strontium zinc bismuth phosphide (Sr₂ZnBiP) (space group #11) by r2SCAN shifted to the HSE06 gap+SOC → refractive index at 589 nm for light polarized along b 3.44, refractive index at 33° from [001] at a wavelength of 589 nm 3.38, 589 nm refractive index along an indicatrix axis inclined at 17° to a 3.94
lead nickel cobalt oxide (PbNiCo₃O₈) (space group #12) by r2SCAN+U shifted to the HSE06 gap → index of refraction at 589 nm for light polarized almost perpendicular to the ac-plane 3.00, refractive index at 10° from [001] at a wavelength of 589 nm 3.12, refractive index n for 589 nm light polarised nearly normal to the b–c plane 4.08
RbEuBi (space group P4/nmm) by r2SCAN+rVV10 shifted to the HSE06 gap → n(E ⊥ c) at 589 nm 2.65, index of refraction along c at a wavelength of 589 nm 2.68
LiCrO3F (space group C2/m) by r2SCAN shifted to the HSE06 gap → principal refractive index at 589 nm (axis nearly normal to the ab plane) 1.70, 589 nm refractive index along an indicatrix axis inclined at 3° to a 2.02, refractive index at 589 nm for light polarized along b 2.04